Calculated properties

We ran r2SCAN on LaInP2S6 [P2_1] and found that its bulk modulus B is 22 GPa.
We ran r2SCAN+U on Ba4Cu3O7 [Cmmm] and found that its bulk modulus B is 90 GPa.
We ran r2SCAN+rVV10 on Be2SiS4 [I-4] and found that its bulk modulus B is 73 GPa.
When PrCuO2 [R-3m] is calculated with r2SCAN+rVV10, the bulk modulus B is 117 GPa.
When BaSrPH [P2_1/c] is calculated with r2SCAN+rVV10, the bulk modulus B is 36 GPa.
We ran r2SCAN+rVV10 on CsCl-type LiHg [Pm-3m] and found that its bulk modulus B is 40 GPa.
When FeZnGaGe [P4_2nm] is calculated with r2SCAN, the bulk modulus B is 94 GPa.
We ran r2SCAN on Re3H [P-31m] and found that its bulk modulus B is 374 GPa.
We ran r2SCAN on Cu3Ni2VO6 [C2/m] and found that its bulk modulus B is 158 GPa.
When YAuO2 [R-3m] is calculated with r2SCAN, the bulk modulus B is 125 GPa.
When NdOs3IrSb12 [R-3] is calculated with r2SCAN, the bulk modulus B is 112 GPa.
When MgNiO2 [Imma] is calculated with r2SCAN+U, the bulk modulus B is 189 GPa.
We ran r2SCAN+rVV10 on V7SbO20 [P4/n] and found that its bulk modulus B is 49 GPa.
Experimentally, CoF2 (P42/mnm) has a bulk modulus of 102 GPa. We ran r2SCAN on PdF2-type cobalt difluoride and found that its bulk modulus B is 131 GPa.
When Mg4NiO5 [R-3m] is calculated with r2SCAN+U, the bulk modulus B is 174 GPa.
We ran r2SCAN on Nb5BeSi2 [I4/mcm] and found that its bulk modulus B is 189 GPa.